Calculated properties

- Ho3Ga8(114) surface (Immm): r2SCAN meta-GGA r²SCAN adsorption energy E_ads of molecularly adsorbed H2 -0.24 eV
- Co2GeSe(101) surface (Pmn21): r2SCAN meta-GGA r²SCAN adsorption energy E_ads of molecularly adsorbed H2 -0.13 eV
- Co2ZnGa4Ge(-111) surface (P-1): r2SCAN meta-GGA r²SCAN adsorption energy E_ads of molecularly adsorbed H2 -0.54 eV
- PbLu2S4(001) surface (Pnma): r2SCAN meta-GGA r²SCAN adsorption energy E_ads of molecularly adsorbed H2 -0.17 eV
- Co4GeP3(100) surface (P21/m): r2SCAN meta-GGA r²SCAN adsorption energy E_ads of molecularly adsorbed H2 -0.43 eV
- La2YAlBr3(100) surface (P4/mmm): r2SCAN meta-GGA r²SCAN adsorption energy E_ads of molecularly adsorbed H2 -0.32 eV